Computed values

Ra3Co2O7 (P2/c) | r²SCAN | magnetic moment per atom 0.00 μB per atom
Li16Tl15Zn16PdS32 (P1) | r2SCANh (remark: the magnetic order is undecided) | magnetic moment per atom 0.01 μB per atom